Relaxed structures from a DFT study of Ge on As's site at the As core of the perfect 60° dislocation in GaAs (F-43m)

They can include metastable forms and reference structures, such as a clean host or a free molecule. Learned potentials proposed many of the starting structures, and made any amorphous part.

The defect in the dipole's cell (As287Ga288Ge, charge +1), relaxed in r2SCAN:
576
Lattice="18.9511 -19.7375 -0.8986 22.6495 19.7375 0.508 0 0 16.0337" pbc="T T T"
As 24.821 -0.432 -0.217
As 23.015 -3.706 0.019
Ga 18.346 -2.877 0.002
Ga 25.321 -2.868 0.022
Ga 23.18 -6.169 0.145
As 16.108 -3.748 0.085
Ga 11.606 -3.056 0.128
As 20.646 -16.858 0.209
Ga 23.021 -16.018 0.212
As 23.188 -13.552 0.239
As 25.605 -10.266 0.238
Ga 20.927 -9.451 0.222
As 20.874 -6.99 0.162
As 27.957 -6.913 0.214
Ga 16.27 -6.196 0.214
As 30.336 -3.431 0.194
Ga 16.127 -16.044 0.264
As 16.281 -13.592 0.32
Ga 25.548 -12.754 0.264
Ga 18.581 -12.742 0.262
As 18.625 -10.285 0.261
Ga 27.95 -9.429 0.283
Ga 30.299 -5.986 0.279
Ga 14.08 -9.514 0.38
As 14.029 -7.097 0.379
As 11.789 -10.3 0.503
Ga 32.878 -2.737 0.496
Ga 9.472 -6.365 0.597
As 7.161 -7.052 0.706
As 9.453 -3.971 0.701
As 40.431 -0.438 0.662
As 33.505 -0.318 0.737
Ga 35.917 0.443 0.692
As 36.464 2.865 0.834
Ga 5.17 -2.853 0.869
Ga 1.198 0.444 1.049
Ga 32.139 3.964 1.005
Ga 34.446 7.032 0.955
As 5.738 -0.429 1.07
Ga 8.159 0.395 1.125
As 29.902 3.107 1.143
As 32.132 6.352 1.056
As 8.832 2.788 1.152
Ga 27.563 7.072 1.238
Ga 29.814 10.275 1.153
Ga 11.366 3.523 1.333
As 11.314 6.047 1.281
Ga 13.662 6.947 1.347
As 13.66 9.462 1.287
As 27.522 9.493 1.252
Ga 25.332 13.589 1.335
Ga 25.447 3.744 1.417
As 18.411 6.164 1.419
As 25.315 6.188 1.354
Ga 20.718 6.989 1.41
As 20.672 9.449 1.379
Ga 16.007 10.283 1.357
Ga 22.977 10.283 1.351
As 23.029 12.74 1.378
As 16.066 12.768 1.358
Ga 18.427 13.561 1.398
As 25.503 16.045 1.415
As 16.262 2.859 1.491
As 23.212 2.863 1.513
Ga 18.569 3.7 1.509
As 18.623 16.023 1.458
Ga 20.998 16.863 1.464
As 14.399 -0.505 1.584
Ga 16.652 0.408 1.67
Ga 23.623 0.425 1.746
As 21.366 -0.436 1.769
As 28.27 -0.356 1.783
As 19.519 -3.713 2.028
Ga 14.902 -2.922 2.042
Ga 21.796 -2.878 1.993
As 26.603 -3.653 2.071
Ga 28.948 -2.768 2.127
Ga 30.268 0.903 2.07
Ga 19.538 -16.022 2.221
Ga 22.039 -12.73 2.244
As 22.093 -10.265 2.229
Ga 24.422 -9.449 2.233
As 17.421 -7.01 2.22
As 24.388 -6.973 2.167
Ga 19.699 -6.169 2.157
Ga 26.714 -6.132 2.194
As 12.687 -3.786 2.233
As 17.206 -16.889 2.255
As 19.712 -13.563 2.26
Ga 15.186 -12.745 2.339
As 29.117 -10.301 2.31
Ga 17.485 -9.459 2.269
As 31.476 -6.879 2.315
Ga 12.848 -6.219 2.346
As 15.209 -10.314 2.366
Ga 10.64 -9.517 2.522
Ga 33.856 -6.117 2.459
As 34.017 -3.634 2.507
As 10.609 -7.112 2.575
Ga 36.454 -2.862 2.569
Ga 6.078 -6.21 2.74
As 36.975 -0.433 2.685
Ga 39.359 0.416 2.676
As 6.169 -3.775 2.839
Ga 8.471 -3.094 2.772
Ga 32.572 0.728 2.784
Ga 35.464 3.784 2.858
As 35.542 6.206 2.937
As 2.285 -0.414 3.041
As 33.173 3.083 2.978
As 9.086 -0.73 3.086
Ga 4.664 0.44 3.075
As 5.209 2.87 3.11
Ga 30.998 7.115 3.082
As 30.966 9.518 3.136
Ga 7.65 3.639 3.158
Ga 28.762 3.904 3.164
As 7.759 6.126 3.176
As 28.72 6.312 3.224
Ga 10.133 6.915 3.265
As 24.115 9.457 3.346
Ga 12.488 10.331 3.271
Ga 26.396 10.305 3.273
As 26.429 12.742 3.32
As 12.678 2.735 3.358
As 26.598 2.915 3.427
As 14.884 6.141 3.373
As 21.885 6.163 3.419
Ga 17.215 6.979 3.41
Ga 24.164 7.008 3.363
As 17.183 9.453 3.369
Ga 19.513 10.269 3.384
As 19.574 12.733 3.399
Ga 21.903 13.565 3.392
Ga 24.434 16.891 3.436
Ga 13.172 0.274 3.51
As 19.767 2.864 3.537
Ga 15 3.661 3.454
Ga 22.043 3.707 3.502
As 22.101 16.023 3.457
As 17.876 -0.435 3.725
Ga 20.145 0.416 3.723
Ga 27.042 0.5 3.735
As 24.821 -0.429 3.793
As 23.013 -3.704 4.027
Ga 18.317 -2.872 3.996
Ga 25.32 -2.866 4.03
As 16.074 -3.74 4.071
As 20.651 -16.859 4.216
Ga 23.027 -16.023 4.218
As 23.191 -13.556 4.247
As 25.607 -10.271 4.248
Ga 20.928 -9.448 4.229
As 20.873 -6.988 4.169
As 27.957 -6.914 4.224
Ga 16.256 -6.185 4.214
Ga 23.179 -6.167 4.153
As 30.336 -3.432 4.203
Ga 16.127 -16.045 4.27
As 16.282 -13.594 4.325
Ga 25.552 -12.761 4.275
Ga 18.58 -12.739 4.268
As 18.625 -10.282 4.267
Ga 27.951 -9.431 4.295
As 13.995 -7.039 4.337
Ga 30.299 -5.987 4.288
Ga 11.654 -3.031 4.338
Ga 14.063 -9.47 4.361
As 11.163 -0.655 4.403
As 11.783 -10.285 4.504
Ga 32.877 -2.737 4.504
Ga 9.472 -6.366 4.613
As 7.162 -7.049 4.722
As 9.479 -3.98 4.737
As 40.44 -0.44 4.668
As 33.504 -0.318 4.744
Ga 35.914 0.443 4.697
As 36.463 2.864 4.841
Ga 5.179 -2.859 4.874
Ga 32.14 3.969 5.012
Ga 34.445 7.044 4.959
As 5.737 -0.443 5.076
Ga 8.164 0.339 5.083
Ga 1.214 0.441 5.054
As 29.904 3.11 5.15
As 32.133 6.358 5.062
As 8.832 2.752 5.161
Ga 27.564 7.074 5.246
Ga 29.816 10.279 5.164
Ga 11.359 3.472 5.316
As 11.317 6.017 5.284
As 13.658 9.454 5.296
As 27.524 9.495 5.261
Ga 25.335 13.588 5.342
Ga 25.446 3.744 5.425
As 18.408 6.16 5.428
As 25.315 6.189 5.363
Ga 13.654 6.936 5.354
Ga 20.715 6.987 5.418
As 20.672 9.447 5.388
Ga 16.005 10.278 5.365
Ga 22.977 10.282 5.359
As 23.031 12.739 5.385
As 16.065 12.764 5.367
Ga 18.427 13.559 5.406
As 25.511 16.041 5.42
As 16.255 2.846 5.497
As 23.21 2.863 5.522
Ga 18.559 3.696 5.517
As 18.625 16.022 5.466
Ga 21.001 16.862 5.472
As 14.446 -0.524 5.622
Ga 16.68 0.399 5.7
As 21.348 -0.435 5.77
As 28.273 -0.355 5.789
Ga 23.61 0.424 5.75
As 19.506 -3.71 6.023
Ga 21.785 -2.876 5.995
As 26.603 -3.652 6.078
Ga 14.932 -2.926 6.075
Ga 28.949 -2.767 6.135
Ga 30.27 0.905 6.077
Ga 19.537 -16.02 6.224
Ga 22.038 -12.728 6.247
As 22.093 -10.263 6.235
Ga 24.422 -9.447 6.238
As 17.413 -7.006 6.219
As 24.388 -6.972 6.173
Ga 19.692 -6.166 6.159
Ga 26.714 -6.131 6.202
As 17.206 -16.892 6.258
As 19.711 -13.562 6.264
Ga 15.183 -12.736 6.334
As 15.2 -10.301 6.345
As 29.118 -10.315 6.317
Ga 17.481 -9.456 6.272
As 31.475 -6.884 6.323
As 12.752 -3.868 6.331
Ga 12.872 -6.282 6.377
Ga 10.638 -9.523 6.535
Ga 33.853 -6.12 6.466
As 34.014 -3.637 6.514
As 10.612 -7.123 6.59
Ga 36.45 -2.863 6.574
As 36.97 -0.434 6.689
Ga 39.351 0.416 6.674
Ga 6.075 -6.21 6.753
Ga 8.467 -3.091 6.794
Ga 32.574 0.73 6.791
As 6.166 -3.776 6.854
Ga 35.465 3.787 6.863
As 35.541 6.21 6.94
As 33.174 3.084 6.984
As 9.071 -0.727 7.139
As 2.292 -0.415 7.053
Ga 4.678 0.433 7.083
As 5.208 2.864 7.12
Ga 30.997 7.112 7.09
As 30.965 9.514 7.145
Ga 7.653 3.614 7.162
Ga 28.762 3.902 7.172
As 7.761 6.108 7.185
As 28.719 6.31 7.232
Ga 10.137 6.893 7.267
Ga 12.486 10.324 7.279
Ga 26.395 10.304 7.281
As 26.427 12.741 7.33
As 12.668 2.714 7.361
As 26.598 2.915 7.434
As 14.879 6.129 7.38
As 21.883 6.162 7.427
Ga 17.209 6.972 7.418
Ga 24.162 7.007 7.371
As 17.181 9.448 7.377
As 24.114 9.456 7.355
Ga 19.511 10.266 7.392
As 19.574 12.731 7.407
Ga 21.904 13.564 7.399
Ga 24.441 16.889 7.442
Ga 13.151 0.253 7.518
As 19.764 2.862 7.545
Ga 14.991 3.646 7.459
Ga 22.04 3.706 7.511
As 22.105 16.022 7.464
Ga 20.151 0.416 7.741
Ga 27.041 0.499 7.739
As 17.886 -0.442 7.752
As 24.819 -0.43 7.795
As 23.01 -3.704 8.029
Ga 18.336 -2.878 8.012
Ga 25.317 -2.866 8.035
As 16.098 -3.748 8.096
As 20.644 -16.857 8.22
Ga 23.019 -16.015 8.219
Ga 20.926 -9.449 8.234
As 20.871 -6.988 8.171
As 27.957 -6.915 8.23
Ga 16.268 -6.195 8.228
Ga 23.177 -6.167 8.158
As 30.336 -3.432 8.211
Ga 16.127 -16.045 8.272
As 16.281 -13.593 8.321
As 23.187 -13.551 8.251
Ga 25.549 -12.759 8.275
Ga 18.58 -12.741 8.274
As 18.623 -10.283 8.27
As 25.606 -10.269 8.252
Ga 27.951 -9.433 8.298
As 14.025 -7.097 8.349
Ga 30.299 -5.987 8.295
Ga 14.077 -9.515 8.369
Ga 11.651 -3.059 8.364
As 11.786 -10.297 8.513
Ga 32.877 -2.737 8.512
As 11.159 -0.687 8.451
Ga 9.472 -6.38 8.627
As 7.161 -7.057 8.732
As 40.421 -0.44 8.669
Ga 35.916 0.443 8.705
As 9.472 -3.995 8.755
As 33.505 -0.318 8.751
As 36.464 2.865 8.847
Ga 5.175 -2.86 8.887
Ga 1.185 0.446 9.045
Ga 32.139 3.964 9.02
Ga 34.445 7.035 8.967
As 5.73 -0.445 9.104
Ga 8.172 0.325 9.144
As 32.132 6.352 9.07
As 8.826 2.742 9.185
As 29.904 3.105 9.157
Ga 29.814 10.272 9.173
Ga 11.35 3.446 9.321
As 11.317 5.999 9.296
Ga 27.563 7.071 9.254
As 13.656 9.447 9.304
As 27.522 9.492 9.269
Ga 25.446 3.743 9.432
As 18.404 6.153 9.436
As 25.314 6.187 9.37
Ga 13.652 6.927 9.361
Ga 20.712 6.983 9.426
As 20.669 9.444 9.396
Ga 16.002 10.274 9.372
Ga 22.974 10.279 9.367
As 23.028 12.736 9.394
As 16.062 12.761 9.374
Ga 18.423 13.556 9.412
Ga 25.332 13.585 9.351
As 25.508 16.038 9.432
As 16.248 2.834 9.505
As 23.211 2.862 9.529
Ga 18.555 3.688 9.525
As 18.619 16.02 9.471
Ga 20.992 16.861 9.473
As 14.414 -0.539 9.671
Ga 16.662 0.384 9.716
As 21.366 -0.438 9.778
As 28.27 -0.357 9.796
Ga 23.622 0.424 9.758
As 19.522 -3.715 10.036
Ga 21.797 -2.879 10.006
As 26.601 -3.653 10.084
Ga 14.947 -2.936 10.096
Ga 28.947 -2.768 10.142
Ga 30.269 0.9 10.085
Ga 19.536 -16.021 10.233
As 22.09 -10.264 10.243
Ga 24.419 -9.448 10.244
As 17.424 -7.015 10.23
As 24.385 -6.972 10.18
Ga 19.701 -6.171 10.169
Ga 26.713 -6.132 10.208
As 17.203 -16.886 10.268
As 19.709 -13.562 10.273
Ga 15.19 -12.758 10.342
Ga 22.036 -12.729 10.256
As 29.117 -10.311 10.322
Ga 17.487 -9.464 10.281
As 31.475 -6.882 10.33
As 12.789 -3.947 10.302
As 15.214 -10.331 10.354
Ga 12.886 -6.352 10.371
Ga 10.638 -9.543 10.544
Ga 33.854 -6.119 10.473
As 34.015 -3.635 10.522
As 10.61 -7.144 10.601
Ga 36.453 -2.862 10.583
As 36.974 -0.433 10.699
Ga 39.356 0.419 10.688
Ga 6.074 -6.218 10.761
Ga 8.471 -3.117 10.817
Ga 32.573 0.727 10.799
As 6.164 -3.782 10.866
Ga 35.465 3.782 10.872
As 35.542 6.203 10.949
As 2.239 -0.413 11.045
As 33.173 3.081 10.993
Ga 4.593 0.455 11.053
As 5.193 2.872 11.12
Ga 30.996 7.103 11.098
As 9.048 -0.751 11.247
Ga 7.639 3.635 11.167
Ga 28.761 3.898 11.18
As 7.754 6.123 11.188
As 28.717 6.304 11.24
As 30.962 9.503 11.153
Ga 10.132 6.9 11.266
Ga 12.486 10.326 11.284
Ga 26.394 10.301 11.29
As 26.425 12.738 11.338
As 12.659 2.706 11.396
As 26.597 2.912 11.442
As 14.877 6.123 11.389
As 21.884 6.162 11.434
Ga 17.208 6.968 11.427
Ga 24.163 7.006 11.379
As 17.178 9.444 11.385
As 24.112 9.455 11.363
Ga 19.508 10.263 11.4
As 19.568 12.728 11.414
Ga 21.896 13.561 11.406
Ga 24.416 16.887 11.44
Ga 14.997 3.64 11.474
Ga 22.043 3.707 11.517
As 22.087 16.019 11.468
As 19.769 2.861 11.552
As 17.912 -0.444 11.749
Ga 13.268 0.295 11.65
Ga 20.171 0.416 11.743
Ga 27.042 0.497 11.749
As 24.821 -0.432 11.806
As 23.014 -3.706 12.042
Ga 18.351 -2.879 12.021
Ga 25.32 -2.868 12.046
As 16.116 -3.756 12.106
As 20.643 -16.857 12.232
Ga 23.018 -16.018 12.23
Ga 20.926 -9.45 12.245
As 20.873 -6.99 12.185
As 27.956 -6.914 12.238
Ga 16.276 -6.206 12.236
Ga 23.179 -6.169 12.169
As 30.336 -3.432 12.218
Ga 16.127 -16.044 12.288
As 16.28 -13.592 12.342
As 23.186 -13.552 12.262
Ga 25.547 -12.754 12.284
Ga 18.58 -12.742 12.285
As 18.624 -10.286 12.284
As 25.604 -10.266 12.261
Ga 27.949 -9.431 12.305
As 14.046 -7.138 12.347
Ga 30.299 -5.987 12.303
Ga 14.089 -9.547 12.374
Ga 11.703 -3.301 12.355
As 11.28 -0.912 12.42
As 11.788 -10.306 12.523
Ga 32.878 -2.737 12.52
Ga 9.464 -6.418 12.642
As 7.15 -7.075 12.74
As 40.428 -0.438 12.686
Ga 35.917 0.443 12.715
As 9.457 -4.034 12.777
As 33.506 -0.318 12.76
Ga 5.138 -2.86 12.875
As 36.464 2.864 12.858
Ga 32.139 3.961 13.029
Ga 34.445 7.028 12.977
As 5.615 -0.425 13.057
Ga 1.196 0.445 13.071
Ga 7.976 0.367 13.113
As 32.131 6.348 13.079
As 8.791 2.747 13.18
As 29.902 3.103 13.167
Ga 29.808 10.256 13.18
Ga 11.338 3.482 13.339
As 11.309 6.02 13.299
Ga 27.56 7.064 13.262
As 13.656 9.453 13.31
As 27.516 9.483 13.278
Ga 25.445 3.74 13.441
As 18.41 6.16 13.444
As 25.311 6.183 13.379
Ga 13.655 6.936 13.368
Ga 20.717 6.987 13.434
As 20.67 9.446 13.404
Ga 16.004 10.277 13.38
Ga 22.974 10.28 13.374
As 23.022 12.736 13.4
As 16.063 12.764 13.382
Ga 18.425 13.559 13.422
Ga 25.323 13.585 13.355
As 25.48 16.039 13.429
As 16.264 2.844 13.517
As 23.21 2.86 13.537
Ga 18.568 3.697 13.532
As 18.621 16.022 13.481
Ga 20.995 16.863 13.487
As 14.498 -0.507 13.723
Ga 16.736 0.4 13.72
As 21.364 -0.438 13.791
As 28.271 -0.358 13.806
Ga 23.621 0.422 13.768
Ga 21.798 -2.879 14.018
As 19.522 -3.715 14.051
As 26.602 -3.654 14.095
Ga 14.959 -2.94 14.092
Ga 30.27 0.899 14.094
Ga 19.537 -16.021 14.246
As 17.423 -7.015 14.246
As 24.387 -6.972 14.19
Ga 19.7 -6.171 14.182
Ga 26.714 -6.133 14.218
Ga 28.948 -2.769 14.152
As 17.204 -16.888 14.28
As 19.71 -13.563 14.284
Ga 22.037 -12.729 14.267
As 22.092 -10.265 14.253
As 29.116 -10.305 14.331
Ga 17.485 -9.464 14.294
Ga 24.42 -9.447 14.255
As 31.475 -6.88 14.339
As 12.85 -4.043 14.323
Ga 15.187 -12.746 14.363
As 15.207 -10.315 14.386
Ga 12.92 -6.427 14.38
Ga 33.855 -6.118 14.483
As 34.015 -3.635 14.532
Ga 10.636 -9.55 14.554
As 10.622 -7.153 14.611
Ga 36.453 -2.862 14.593
As 36.972 -0.433 14.709
Ga 39.355 0.418 14.7
Ga 6.053 -6.234 14.763
Ga 8.376 -3.112 14.797
Ga 32.574 0.727 14.809
As 6.097 -3.802 14.855
Ga 35.465 3.783 14.883
Ge 11.188 -0.876 15.002
As 33.173 3.082 15.003
As 35.542 6.204 14.962
As 8.807 -0.703 15.101
As 2.27 -0.413 15.073
Ga 4.642 0.45 15.108
As 5.198 2.875 15.135
Ga 30.994 7.101 15.108
Ga 7.637 3.642 15.172
Ga 28.76 3.897 15.189
As 7.754 6.128 15.199
As 28.716 6.303 15.249
As 30.961 9.501 15.162
Ga 10.13 6.91 15.279
Ga 12.487 10.329 15.293
Ga 26.387 10.294 15.298
As 26.408 12.729 15.344
As 12.686 2.824 15.404
As 14.894 6.161 15.396
As 21.883 6.161 15.443
Ga 17.224 6.99 15.435
Ga 24.162 7.004 15.388
As 17.187 9.461 15.394
As 24.108 9.451 15.371
Ga 19.516 10.273 15.409
As 19.574 12.736 15.424
Ga 21.903 13.566 15.417
As 26.596 2.911 15.452
Ga 15.032 3.689 15.483
Ga 22.045 3.707 15.527
As 22.097 16.024 15.481
Ga 24.43 16.891 15.46
Ga 13.165 0.41 15.579
As 19.771 2.863 15.562
As 17.913 -0.439 15.775
Ga 20.172 0.419 15.761
Ga 27.042 0.497 15.759
